{"compound": "cesium promethium chromium oxide CsPmCr₂O₈", "space_group": "P3̄m1", "method": "r2SCAN", "formation energy [eV/atom]": -2.4}
{"compound": "strontium gold tin germanide Sr₂Au₄Sn₃Ge", "space_group": "P4̄m2", "method": "r2SCAN", "formation energy [eV/atom]": -0.6}
{"compound": "yttrium cobalt boride Y₃Co₇B₂", "space_group": "R3̄m", "method": "r2SCAN", "formation energy [eV/atom]": -0.2}
{"compound": "NiCu", "space_group": "Cmmm", "method": "r2SCAN", "formation energy [eV/atom]": 0.1}
{"compound": "tantalum cobalt phosphide Ta₂CoP", "space_group": "Amm2", "method": "r2SCAN", "formation energy [eV/atom]": -0.6}
{"compound": "CaAs₂I₈", "space_group": "P1̄", "method": "r²SCAN+rVV10", "formation energy [eV/atom]": -0.6}
{"compound": "copper mercury fluoride CuHgF₃", "space_group": "P1̄", "method": "r2SCAN", "formation energy [eV/atom]": -1.6}
{"compound": "Sr₉Ge₃N₂", "space_group": "P3̄m1", "method": "r2SCAN", "formation energy [eV/atom]": -0.6}
{"compound": "lanthanum thorium sulfide LaTh₃S₄", "space_group": "Cmmm", "method": "r2SCAN", "formation energy [eV/atom]": -2.1}
{"compound": "Cs-Au-Sn compound Cs₃AuSn₄", "space_group": "Pmmn", "method": "r2SCAN", "formation energy [eV/atom]": -0.4}
{"compound": "copper platinum oxide CuPt₃O₆", "space_group": "Cmmm", "method": "r2SCAN", "formation energy [eV/atom]": -0.7}
{"compound": "calcium copper scandium selenide CaCuScSe₃", "space_group": "Cmcm", "method": "r2SCAN", "formation energy [eV/atom]": -1.6}